Computed values

Task: estimate the HSE06 hybrid DFT result for V_O near the a-HfO2/a-In2O3 interface (layer: amorphous In2O3, distance from interface 2: 6.5 Å, bonded atoms: 4 In) (remark: one site in one model; one charge is only metastable; the glass itself may hold the carrier; not converged with the cell's size; a lower structure may be missing; this method missed its lab check; includes rebonding).
Answer: ε_vert(+1→+2) − E_VBM(a-In2O3) 1.28 eV, energy gained by relaxing the defect in charge state +2 from the geometry of charge state +1 1.58 eV and mass-weighted structural difference between the equilibrium geometries in charge states +2 and +1 23.2 amu^½ Å